amorphous InGaZnO4, In atom (bonded to 6 O at 2.11 to 2.40 Å), defect-free, quenched sample 8
functional: LAK on r2SCAN geometries
remark: such values missed their lab check, which had only other elements; a learned potential made the glass
QCC C_Q for In-115: 149 MHz